Calculated properties

- Zr2TiMoN4 (I-4m2), -1% biaxial strain in the (001) plane: r²SCAN volume 11 Å³/atom